Calculated properties

When the reaction Rh(acac)(cod)* → Rh(acac)* + cod* on Rh(111) precovered with 23.5 B per nm² (1.57 nm² cell, acac: acetylacetonate, cod: 1,5-cyclooctadiene) is calculated with r2SCAN+rVV10//rev-vdW-DF2 (remark: the same calculation in rev-vdW-DF2 missed its lab check on clean surfaces' barriers; the surface itself rearranges; an adsorbed state may be short-lived; the layer has a lower arrangement that the search missed; the barrier may be far too high, as the path may not begin at the reactant's lowest pose; the layer rearranges into a higher form than its reference, and a lower one may exist; the search may have missed a lower arrangement of the layer; the path may rise further; only an estimate, as no saddle converged; the slab's lower magnetic state isn't used), the transition-state energy relative to the adsorbed reactant is 0.69 eV.
We ran RPBE//rev-vdW-DF2 on the reaction Hf(NH3)I3* → Hf(NH3)I2* + I* on Hf/N-terminated HfN(100) and found that its transition-state energy relative to the adsorbed reactant is 0.18 eV.